First-principles data

At the r2SCAN meta-GGA level, LaMgCoGa2 (space group P4/mmm, no. 123) shows a number of electrons in occupied 5d states per La atom of 2.6, an occupied La 5d band center relative to the Fermi level of -2.14 eV, a number of electrons in occupied 4f states per La atom of 0.1, an occupied La 4f band center relative to the Fermi level of -1.56 eV, a number of electrons in occupied 3d states per Co atom of 8.1 and an occupied Co 3d band center relative to the Fermi level of -2.14 eV.

At the r2SCAN meta-GGA level, MnNi2Pd9 (space group P4/mmm) shows a number of electrons in occupied 3d states per Mn atom of 5.4, an occupied Mn 3d band center relative to the Fermi level of -2.85 eV, a number of electrons in occupied 3d states per Ni atom of 8.7, an occupied Ni 3d band center relative to the Fermi level of -1.92 eV, a number of electrons in occupied 4d states per Pd atom of 9.3 and an occupied Pd 4d band center relative to the Fermi level of -2.84 eV.

At the r2SCAN meta-GGA level, β-Ta2N shows a number of electrons in occupied 5d states per Ta atom of 3.7, an occupied Ta 5d band center relative to the Fermi level of -3.34 eV, a number of electrons in occupied 2p states per N atom of 4.1 and an occupied N 2p band center relative to the Fermi level of -6.96 eV.

At the r2SCAN meta-GGA level, Y6P2NS3 (space group C2/m, no. 12) shows a number of electrons in occupied 3p states per S atom of 4.7 and an occupied S 3p band center relative to the Fermi level of -5.00 eV.

According to r²SCAN+rVV10, Y6SnGe2Te3 (space group C2/m, no. 12) has a number of electrons in occupied 5p states per Te atom of 4.6 and an occupied Te 5p band center relative to the Fermi level of -3.52 eV.

At the r²SCAN+rVV10 level, Sb3TeCl7 (space group Cm) shows a number of electrons in occupied 5s states per Sb atom of 1.9, a VBM-referenced center of mass of the occupied Sb 5s partial DOS of -7.71 eV, a number of electrons in occupied 5p states per Sb atom of 2.2, a number of electrons in occupied 5s states per Te atom of 1.9, a VBM-referenced center of mass of the occupied Te 5s partial DOS of -10.23 eV and a number of electrons in occupied 5p states per Te atom of 4.1.

At the r²SCAN+rVV10 level, Ba3In2Se6 (space group C2/c, no. 15) shows a number of electrons in occupied 5p states per Ba atom of 6.0, a VBM-referenced center of mass of the occupied Ba 5p partial DOS of -12.49 eV, a number of electrons in occupied 5s states per In atom of 1.0, a VBM-referenced center of mass of the occupied In 5s partial DOS of -5.82 eV, a number of electrons in occupied 5p states per In atom of 1.7 and a number of electrons in occupied 4p states per Se atom of 5.0.

At the r²SCAN+rVV10 level, C10H6Br6HgN2 (space group C2/m) shows a number of electrons in occupied 5d states per Hg atom of 10, a VBM-referenced center of mass of the occupied Hg 5d partial DOS of -5.42 eV, a number of electrons in occupied 2p states per C atom of 2.7, a VBM-referenced center of mass of the occupied C 2p partial DOS of -5.60 eV, a number of electrons in occupied 2p states per N atom of 3.5 and a VBM-referenced center of mass of the occupied N 2p partial DOS of -4.62 eV.

At the r2SCAN meta-GGA level, Zr2Pd2Ga3 (space group C2/m, no. 12) shows a number of electrons in occupied 4d states per Zr atom of 2.9, an occupied Zr 4d band center relative to the Fermi level of -2.12 eV, a number of electrons in occupied 4d states per Pd atom of 9.2, an occupied Pd 4d band center relative to the Fermi level of -3.99 eV, a number of electrons in occupied 4s states per Ga atom of 1.0 and an occupied Ga 4s band center relative to the Fermi level of -7.24 eV.

According to r2SCAN meta-GGA, ScRhAu2 (space group I-4m2) has a number of electrons in occupied 3d states per Sc atom of 1.8, an occupied Sc 3d band center relative to the Fermi level of -2.63 eV, a number of electrons in occupied 4d states per Rh atom of 8.5, an occupied Rh 4d band center relative to the Fermi level of -1.70 eV, a number of electrons in occupied 5d states per Au atom of 9.6 and an occupied Au 5d band center relative to the Fermi level of -4.83 eV.

At the r2SCAN meta-GGA level, ZrTaMoIr (space group F-43m) shows a number of electrons in occupied 4d states per Zr atom of 3.0, an occupied Zr 4d band center relative to the Fermi level of -3.10 eV, a number of electrons in occupied 5d states per Ta atom of 3.8, an occupied Ta 5d band center relative to the Fermi level of -3.03 eV, a number of electrons in occupied 4d states per Mo atom of 5.5 and an occupied Mo 4d band center relative to the Fermi level of -2.23 eV.

At the r2SCAN meta-GGA level, La8RhAg2 (space group C2/m, no. 12) shows a number of electrons in occupied 5d states per La atom of 2.3, an occupied La 5d band center relative to the Fermi level of -1.22 eV, a number of electrons in occupied 4f states per La atom of 0.1, an occupied La 4f band center relative to the Fermi level of -1.07 eV, a number of electrons in occupied 4d states per Rh atom of 8.3 and an occupied Rh 4d band center relative to the Fermi level of -2.46 eV.

At the r2SCAN meta-GGA level, SrTh(BO3)2 (space group R-3) shows a number of electrons in occupied 6d states per Th atom of 1.3, a VBM-referenced center of mass of the occupied Th 6d partial DOS of -3.27 eV, a number of electrons in occupied 5f states per Th atom of 0.6, a VBM-referenced center of mass of the occupied Th 5f partial DOS of -1.91 eV, a number of electrons in occupied 2p states per B atom of 1.0 and a VBM-referenced center of mass of the occupied B 2p partial DOS of -4.02 eV.

At the r2SCAN meta-GGA level, stannite Cu2HgGeS4 shows a number of electrons in occupied 4p states per Ge atom of 2.2, a number of electrons in occupied 3p states per S atom of 4.8 and a VBM-referenced center of mass of the occupied S 3p partial DOS of -4.14 eV.

At the r2SCAN meta-GGA level, CsRbTcO4 (space group P21/m, no. 11) shows a number of electrons in occupied 5p states per Cs atom of 5.9, a VBM-referenced center of mass of the occupied Cs 5p partial DOS of -9.19 eV, a number of electrons in occupied 4p states per Rb atom of 6.0, a VBM-referenced center of mass of the occupied Rb 4p partial DOS of -11.80 eV, a number of electrons in occupied 4d states per Tc atom of 4.5 and a VBM-referenced center of mass of the occupied Tc 4d partial DOS of -6.52 eV.

According to r2SCAN meta-GGA, LaYbS3 (space group Pnma, no. 62) has a number of electrons in occupied 5d states per La atom of 1.6, a number of electrons in occupied 4f states per La atom of 0.2, a VBM-referenced center of mass of the occupied La 4f partial DOS of -1.36 eV, a number of electrons in occupied 5d states per Yb atom of 2.0, a number of electrons in occupied 4f states per Yb atom of 13.2 and a VBM-referenced center of mass of the occupied Yb 4f partial DOS of -1.70 eV.

According to r²SCAN+rVV10, Cs4PbO3 (space group P21, no. 4) has a number of electrons in occupied 2p states per O atom of 5.2 and a VBM-referenced center of mass of the occupied O 2p partial DOS of -1.20 eV.

At the r2SCAN meta-GGA level, Dy2Mo3O10(SeO3)2·H2O (space group P21/m, no. 11) shows a number of electrons in occupied 4p states per Se atom of 2.1, a VBM-referenced center of mass of the occupied Se 4p partial DOS of -4.93 eV, a number of electrons in occupied 2p states per O atom of 4.8 and a VBM-referenced center of mass of the occupied O 2p partial DOS of -3.19 eV.

According to r²SCAN+rVV10, MgHg2Te3 (space group Cmc21, no. 36) has a number of electrons in occupied 5d states per Hg atom of 10, a VBM-referenced center of mass of the occupied Hg 5d partial DOS of -6.73 eV, a number of electrons in occupied 5s states per Te atom of 1.9, a VBM-referenced center of mass of the occupied Te 5s partial DOS of -10.97 eV, a number of electrons in occupied 5p states per Te atom of 5.0 and a VBM-referenced center of mass of the occupied Te 5p partial DOS of -2.08 eV.

According to r2SCAN meta-GGA, La2NiCu3Si4 (space group P-4m2, no. 115) has a number of electrons in occupied 3d states per Cu atom of 9.7, an occupied Cu 3d band center relative to the Fermi level of -3.60 eV, a number of electrons in occupied 3p states per Si atom of 3.1 and an occupied Si 3p band center relative to the Fermi level of -3.21 eV.

At the r2SCAN meta-GGA level, VMn2As (space group Fm-3m, no. 225) shows a number of electrons in occupied 4p states per As atom of 4.0 and an occupied As 4p band center relative to the Fermi level of -5.39 eV.

According to r2SCAN meta-GGA, Mg4GaSn3 (space group Pmm2) has a number of electrons in occupied 5p states per Sn atom of 3.5 and an occupied Sn 5p band center relative to the Fermi level of -3.09 eV.

At the r2SCAN meta-GGA level, Ca2FeNi3As4 (space group P-4m2, no. 115) shows a number of electrons in occupied 4p states per As atom of 4.1 and an occupied As 4p band center relative to the Fermi level of -4.04 eV.

According to r²SCAN+rVV10, C11H8Br2 (space group P21, no. 4) has a number of electrons in occupied 2p states per C atom of 3.1, a number of electrons in occupied 1s states per H atom of 0.7, a VBM-referenced center of mass of the occupied H 1s partial DOS of -6.17 eV, a number of electrons in occupied 4p states per Br atom of 5.1 and a VBM-referenced center of mass of the occupied Br 4p partial DOS of -2.47 eV.